DFT results

According to r2SCAN, Ag$_2$Cr$_2$SiS$_6$ in C2/m, monoclinic (remark: not the ground state) has a theoretical VBM–CBM gap of 1.0 eV.
According to HSE06, B2 LiTl (110) (16.9 Å film) has a theoretical VBM–CBM gap of 0.0 eV.